First-principles data

Q: What does HSE06 give for a defect pair of a Mg substitutional on Ga and a F interstitial (Mg_{Ga}–Fᵢ) in wurtzite GaN (space group P6₃mc) (q = -1, S = 1/2, approximate Cs symmetry)?
A: The net spin on all the F atoms is 0.07 electrons, the net spin on all the Ga atoms is -0.01 electrons, the net spin on all the Mg atoms is 0.00 electrons and the net spin on all the N atoms is 0.94 electrons.

Task: estimate the r²SCAN on HSE06 geometries result for a defect pair of a F substitutional on O and a Ti substitutional on Hf (FO–TiHf) in HfZrO₄ (space group Pc) (polar orthorhombic polymorph, (001) planes occupied alternately by hafnium and zirconium, net charge 0, electron spin 1/2, at the oxygen position averaging 2.11 Å from 2 Hf and 1 Zr, symmetry close to C1).
Answer: net spin on all the F atoms 0.01 electrons, net spin on all the Hf atoms 0.01 electrons, net spin on all the O atoms 0.06 electrons, net spin on all the Ti atoms 0.89 electrons and net spin on all the Zr atoms 0.03 electrons

Task: estimate the HSE06 result for F on O's site next to Fe on Ga's site in β-Ga2O3 (space group C2/m) (charge +1, spin 5/2, on the O site with 3 Ga at a mean 1.91 Å and the Ga site with 6 O at a mean 2.00 Å, about C1 symmetry).
Answer: net spin on all the F atoms 0.04 electrons, net spin on all the Fe atoms 4.31 electrons, net spin on all the Ga atoms 0.03 electrons and net spin on all the O atoms 0.62 electrons

Q: What does PBEsol on HSE06 geometries give for a defect pair of a F substitutional on O and a F substitutional on O (FO–FO) in hexagonal GeO₂ (defect charge -1, electron spin 1/2, point symmetry ~C1) (remark: this charge is never the stable one)?
A: The net spin on all the F atoms is 0.05 electrons, the net spin on all the Ge atoms is 0.58 electrons and the net spin on all the O atoms is 0.36 electrons.